Calculated properties

compound, system, theory, remark, result
OH-terminated monoclinic HfO2(-111) (2.3 terminal and 2.3 bridging OH nm⁻²), "reaction OH* + aniline → NHPh* + H2O, 1.31 nm² cell", optB88-vdW//r²SCAN+rVV10, r2SCAN+rVV10 missed its lab check on barriers; a lower path may exist; an unconfirmed saddle, barrier height measured from the adsorbed state 1.18 eV; energy of the transition state with respect to the separated reactants -0.47 eV
"OH/H-terminated Si(100)-(2×1) (one of each per dimer, all OH on the same side of the dimer row)", "reaction O-H* + AlMe3 → O-AlMe2* + CH4 (first ligand exchange), 1.18 nm² cell", HSE06-D3(BJ)//r²SCAN+rVV10 with a CCSD(T) cluster correction, r2SCAN+rVV10 missed its lab check on barriers, intrinsic activation energy (adsorbed state to transition state) 0.82 eV; barrier height measured from the separated reactants -0.50 eV; reverse barrier from the adsorbed products 2.17 eV
"alpha-cristobalite SiO2 (101) surface, single silanol coverage 4.9 /nm²", "reaction Ga-O-H* + Hf(NMe2)4 → Ga-O-Hf(NMe2)3* + HNMe2 (next cycle's ligand exchange; following O-H* + GaMe3 → O-GaMe2* + CH4 and then O-GaMe2* + H2O → O-GaMe(OH)* + CH4 and then O-GaMe(OH)* + H2O → O-Ga(OH)2* + CH4; the grafted Ga is bonded to one O and one OH of the surface), 1.63 nm² cell", ωB97M-V//r²SCAN+rVV10, r2SCAN+rVV10 missed its lab check on barriers; a barrierless path may exist; a lower path may exist; other bonds change too, "Ea from the start of the path 0.55 eV; ETS − E(separated reactants) -1.61 eV; reverse barrier from the adsorbed products 1.46 eV; overall activation energy, largest rise from any state to a later one, with desorption included 1.76 eV"
"otherwise clean Si(001)-2×1, with one Ge atom in the nearest like top site that isn't bonded to the site", "reaction BH2* → BH* + H* (decomposition of an adsorbed fragment; the group's H moves to a surface Si atom that is three or more bonds from its site, and its B atom bonds to a surface Si atom that is two bonds from its site) at the two atoms of one dimer (Si-BH2 and Si-H), 2.36 nm² cell", r²SCAN+rVV10, this method missed its lab check on barriers; a bare dimer is flat rather than buckled in some state; a spin crossing wasn't calculated; a structure isn't fully relaxed; the surface rearranged as it relaxed, "forward reaction barrier, Ea,fwd 1.77 eV; activation energy of the reverse reaction 2.38 eV"
amorphous Al2O3 with 7.2 OH per 100 Å² of surface, "reaction O-H* + Mo(PhEt)2 → O-Mo(PhEt)(PhEt·H)* (Mo(PhEt)2 = bis(ethylbenzene)molybdenum), 2.22 nm² cell", r²SCAN+rVV10, this method missed its lab check on barriers; a lower path may exist; one patch of a glass that a learned potential made; other bonds change too; the slab has a lower form, barrier height measured from the adsorbed state 1.41 eV; energy of the transition state with respect to the separated reactants 0.27 eV
H-covered Ge(111), "reaction GeH3(g) + H* → GeH4(g) (abstraction by a radical) at a surface Ge atom, 1.25 nm² cell", rev-vdW-DF2//r²SCAN+rVV10, r2SCAN+rVV10 missed its lab check on barriers, "ΔE‡ (from the adsorbed state) 0.15 eV; ETS − E(separated reactants) -0.01 eV; reverse barrier from the adsorbed products 0.80 eV; overall activation energy, largest rise from any state to a later one, with desorption included 0.15 eV"
"a-Si:H (10% H, H12Si108 cell)", "reaction Si-Si + H2O → Si-OH + H-Si of one molecule with one Si-Si bond, at one 2.34 Å bond picked as typical, with the attacked Si bonded to 4 Si, and the leaving Si to 4 Si at angles of 106°, 106° and 109° to the bond", rev-vdW-DF2 on r²SCAN+rVV10 geometries, "barely checked against measurements; a learned potential made the glass; other bonds change too; probably about 0.2 eV too low, to judge by coupled cluster on molecules; the highest of 2 saddles; a higher saddle may lie on the way", activation barrier ΔE‡ referenced to the molecule's most stable precursor state at the bond 0.81 eV
"amorphous MoO3 with an OH density of 4.1 nm⁻², as a model of native Mo oxide", "reaction O-H* + MoO2(acac)2 → O-MoO(OH)(acac)2* (MoO2(acac)2 = bis(acetylacetonato)dioxomolybdenum), 1.46 nm² cell", r²SCAN+rVV10, "this method missed its lab check on barriers; from a constrained structure, not a true saddle; one patch of a glass that a learned potential made", barrier height measured from the adsorbed state 0.81 eV; energy of the transition state with respect to the separated reactants -0.94 eV
amorphous MgSiO3, "reaction Mg-O + HF → Mg-F + H-O of one molecule with one Mg-O bond, at one 2.02 Å bond picked for a low product, with the attacked Mg bonded to 5 O, and the leaving O to 1 Si and 2 Mg at angles of 91° and 137° to the bond", PBE0-D3(BJ) on r²SCAN+rVV10 geometries, "barely checked against measurements; a learned potential made the glass; other bonds change too; probably about 0.2 eV too low, to judge by coupled cluster on molecules; the search is unsure in glasses with a metal; a higher saddle may lie on the way", activation barrier ΔE‡ referenced to the molecule's most stable precursor state at the bond 1.10 eV
beta-Si3N4 (0001) with 6.0 OH and 6.0 NH groups per nm², "reaction O-H* + Ru(dmpd)2 → O-Ru(dmpd)* + Hdmpd (Ru(dmpd)2 = bis(2,4-dimethylpentadienyl)ruthenium), 1.50 nm² cell", rev-vdW-DF2//r²SCAN+rVV10, r2SCAN+rVV10 missed its lab check on barriers; a lower path may exist; the saddle may be that of another motion; the slab has a lower form, barrier height measured from the adsorbed state 0.98 eV; energy of the transition state with respect to the separated reactants 0.21 eV
amorphous TiO2 with 4.1 OH per 100 Å² of surface, "reaction O-H* + MoO2Br2 → O-MoO2Br* + HBr, 1.46 nm² cell", HSE06-D3(BJ)//r²SCAN+rVV10, r2SCAN+rVV10 missed its lab check on barriers; a higher saddle may lie on the way; a lower path may exist; one patch of a glass that a learned potential made, barrier height measured from the adsorbed state 0.25 eV; energy of the transition state with respect to the separated reactants -1.07 eV
bare Co(0001), "reaction Ru(C6H6)(chd) → C12H13Ru* + H* (by C-H scission; Ru(C6H6)(chd) = (benzene)(1,3-cyclohexadiene)ruthenium), 0.84 nm² cell", rev-vdW-DF2//r²SCAN+rVV10, r2SCAN+rVV10 missed its lab check on barriers; a higher saddle may lie on the way; crowded by its periodic images; the adsorbed molecule has a nearly broken bond, barrier height measured from the adsorbed state 1.13 eV
bare Cu(111) slab, "reaction ethanedithiol → HS* + C2H4* + HS* (in which further bonds part too; ethanedithiol = 1,2-ethanedithiol), 0.88 nm² cell", optB88-vdW//r²SCAN+rVV10, r2SCAN+rVV10 missed its lab check on barriers, barrier height measured from the adsorbed state 0.62 eV; energy of the transition state with respect to the separated reactants -0.34 eV
bare W(110) slab, "reaction ethanedithiol → S* + C2H4* + S* + H* + H* (in which further bonds part too; ethanedithiol = 1,2-ethanedithiol), 1.13 nm² cell", RPBE//r²SCAN+rVV10, r2SCAN+rVV10 missed its lab check on barriers; other bonds change too; the saddle covers only part of the step; the saddle may be that of another motion, barrier height measured from the adsorbed state 0.31 eV; energy of the transition state with respect to the separated reactants -1.06 eV
"stepped 4H-SiC(0001) surface with bilayer steps, H-terminated except at the reaction site", "reaction SiH2Cl* + H* → SiH2* + HCl(g) (elimination from an adsorbed fragment; the group's Cl leaves with the other site's H, and its Si atom bonds to that site) at two neighbouring atoms of a step's edge (C-SiH2Cl and C-H), 2.62 nm² cell", ωB97M-V//r²SCAN+rVV10, not checked against measurements; a higher saddle may lie on the way; the reference surface relaxed to a lower form; the saddle covers only part of the step, "forward reaction barrier, Ea,fwd 3.65 eV; reverse barrier from the adsorbed products 0.49 eV"